First-principles data

PBEsol predicts that Nb2Ru3Al (P4/mmm) has a density of states within about 0.4 eV of the Fermi energy of 0.804 states/eV per atom. PET-OMat-S (machine-learned potential) gives Ni5SnAs2 (Immm) a VRH shear modulus G of 52.92 GPa, a polycrystalline Young's modulus (Hill) of 141.6 GPa, a Poisson's ratio (Voigt–Reuss–Hill average) of 0.338, a v_L (polycrystal) of 5.049 km/s, a transverse elastic wave velocity in the polycrystal of 2.498 km/s and a θ_D from elastic constants of 348.4 K.